crystal & symmetry & system & functional & remark & result \\
\hline
Ti₅Ru₄Ga & P4/mmm & - & PBEsol & - & elastic constant C44 97.01 GPa; Poisson's ratio (Hill) 0.293; polycrystalline longitudinal sound velocity 6.358 km/s; transverse acoustic velocity vT in polycrystalline form 3.441 km/s; elastic-constant Debye temperature TD 470.6 K \\
CoAlSi & P2₁/m & neutral cobalt on the silicon site, calculated in a cell of 36 atoms & r2SCAN & doubtful: the average over energy may be far from the value at the Fermi level itself, and can even change the other way & average DOS within approximately ±0.4 eV of the Fermi level 0.443 states/eV per atom \\
La₂Rh₃Co₂B₄ & Fmmm & neutral rhodium on the lanthanum site, calculated in a cell of 33 atoms & r2SCAN & - & average DOS within approximately ±0.4 eV of the Fermi level 0.328 states/eV per atom \\
MgNb₂Ir₃ & P4/mmm & - & LDA & - & average DOS within approximately ±0.2 eV of the Fermi level 0.803 states/eV per atom \\
MnPtCu2 & I4/mmm & Ga substituting for Cu, 25% Ga & WC & - & average DOS within approximately ±0.4 eV of the Fermi level 0.368 states/eV per atom; spin polarisation in the vicinity of the Fermi level -13.61 %; total magnetic moment per cell 8.042 μ_B; maximum atom-resolved spin moment 3.647 μ_B \\
CrCo5 & - & (100) film, about 7 Å thick ({110} on the underlying cubic axes) & BEEF-vdW & doubtful & magnetic moment per atom 0.87 μB per atom \\
(110)-oriented ErPd₂In surface & Fm-3m & thickness t = 4.7 Å & CHGNet 0.3.0 (machine-learned potential) & - & E_surf 0.59 J m-2 \\
Ti₂PtNiAl₂ & P-6m2 & - & PBEsol & - & lowest q = 0 optical phonon frequency ν_opt (minus sign if imaginary) 54.23 cm⁻¹ \\
Hf₂Mn₃Fe & P6₃/mmc & - & r²SCAN+rVV10 & - & average volume per atom 15.7 Å^3/atom \\
Sc₃Sb₂Te & P6₃/mmc & neutral tellurium on the scandium site (next to 6 Sb), calculated in a cell of 48 atoms & r2SCAN & - & average DOS within approximately ±0.4 eV of the Fermi level 0.526 states/eV per atom \\
RbKAg₂Te₂ & P-3m1 & manganese replacing silver, 1 of 8 replaced & HSE06 & doubtful: it includes the strain energy of another functional's geometry & substitution energy E_sub 0.96 eV \\
(110)-oriented Sc₃CuO surface & Cmcm & thickness t = 9.4 Å & PBEsol & - & E_surf 1.54 J m-2 \\
Pt₂AgGa & P4/mmm & neutral missing gallium atom, calculated in a cell of 32 atoms & SG4 & - & average DOS within approximately ±0.4 eV of the Fermi level 0.298 states/eV per atom \\
Bi₅SbS₃Te₆ & - & 2D sheet & HSE06 & - & calculated largest Eg near the Fermi energy 1.128 eV; calculated energy of the lowest unoccupied state relative to the highest occupied state 1.128 eV \\
(110)-oriented NiTaO₄ surface & I4₁md & thickness t = 7.0 Å & N12-SX & - & conduction band minimum below the vacuum level 6.49 eV \\
Ru₃Rh₂CoAl₆ & C2/m & palladium replacing ruthenium (site 1 of 2), 1 of 6 replaced & SOGGA & - & average DOS within approximately ±0.4 eV of the Fermi level 0.316 states/eV per atom \\